DFT results

Compound & Space group & Method & Result \\
\hline
RhPtZn & Cm & DFT (r2SCAN) & V/N 14 A^3/atom \\
trigonal ZrCrAs2 & P-3m1 & DFT (r2SCAN) & CIELAB lightness 69; CIELAB a* (+ red, − green) 3; yellowness (b*) -3; CIE 1976 a,b chroma 4 \\
tetragonal Y4NS3 & I4/mmm & DFT (r2SCAN) & real relative permittivity (n² − k²) at 633 nm -4.6; absorptive part ε2 of the complex permittivity for 633 nm light 1.7 \\
monoclinic K3LiNp2Te6 & C2/m & r2SCAN+rVV10 & average QTAIM charge of K 0.79 e; average QTAIM charge of Li 0.91 e; average QTAIM charge of Np 1.74 e; average QTAIM charge of Te -1.13 e \\
MgTiAgAu & F-43m & DFT (r2SCAN) & mean Mg Bader volume 5.6 Å^3; mean Ti Bader volume 11.2 Å^3; mean Ag Bader volume 23.0 Å^3; mean Au Bader volume 28.7 Å^3 \\
rhombohedral RbZn2(BO3)Br2 & R32 & DFT (r2SCAN) & elastic constant C11 87.4 GPa; elastic constant C12 36.1 GPa; elastic constant C13 21.1 GPa; elastic constant C33 32.5 GPa; elastic constant C44 6.3 GPa; elastic constant C14 3.5 GPa \\
triclinic MgMn4Si8O22 & P1 & r2SCAN+U & energy above hull (E_hull) 56 meV atom⁻¹; density ρ 3.32 g/cm^3 \\
hexagonal ScPd2Ga & P63/mmc & DFT (r2SCAN) & mean Sc Bader volume 11.1 Å^3; mean Pd Bader volume 20.7 Å^3; mean Ga Bader volume 15.4 Å^3 \\